Computed values

DFT-HSE06 gives monoclinic NiVO4 [P2/c] ([010] axis strained uniaxially by -2.25%) a net moment of 0.17 μB/atom.

WC predicts that cubic Pt7Co [Fm-3m] (lattice fixed to that of Ru7Co) has a net moment of 0.40 μB/atom.

PBEsol+SOC predicts that tetragonal SmCoSi [P4/nmm] has a net moment of 1.99 μB/atom.

DFT-PBEsol predicts that hexagonal Co7Pd [P-6m2] (under biaxial strain of +0.5% in the (10-10) plane) has a net moment of 1.47 μB/atom.

DFT-r2SCAN gives orthorhombic BaVMnP2 [F222] (remark: not the ground state; doubtful: the cell isn't fully relaxed) a net moment of 0.40 μB/atom.

DFT-HSE06 gives rhombohedral MnCo2Al4 [R-3m] a net moment of 0.51 μB/atom.

MS-PBEl predicts that orthorhombic WMoCo3Al3 [Pmm2] has a net moment of 0.64 μB/atom.

DFT-r2SCAN gives tetragonal NiNbGe2 [P4/nmm] (spins antiparallel between neighbouring (100) planes) a net moment of 0.00 μB/atom.

r2SCAN+rVV10 predicts that tetragonal Sr2CoO3Cl [P4/nmm] (spins antiparallel between neighbouring (100) planes) (remark: doubtful: the run may have ended in a false, metastable or unconverged electronic or spin state) has a net moment of 0.00 μB/atom.

PBEsol+D3(BJ) predicts that hexagonal UPd2Ga3 [P6/mmm] (remark: not the ground state) has a net moment of 0.37 μB/atom.

r2SCAN0 gives Tl2MnF4 [I4/mmm] a net moment of 0.71 μB/atom.

DFT-PBEsol predicts that Ru3CoNiCu5 [P4mm] (at 8 GPa) has a net moment of 0.20 μB/atom.

DFT-PBEsol gives monoclinic ordered CoGe0.4Si0.6 [P2/m] a net moment of 0.22 μB/atom.

r2SCAN+rVV10 predicts that WVSTe3 [P3m1] (spins alternating (0001) planes) has a net moment of 0.00 μB/atom.

DFT-HSE06 predicts that trigonal PbMn2S6 [P-31m] (remark: not the ground state) has a net moment of 0.47 μB/atom.

DFT-PBEsol gives V2ReS3Se3 [Cm] (on the lattice of Mo2ReS3Se3) a net moment of 0.08 μB/atom.